DFT results

We ran DD-RSH-CAM on AlIn3As4 (I-42m) and found that its theoretical smallest direct gap is 0.917 eV.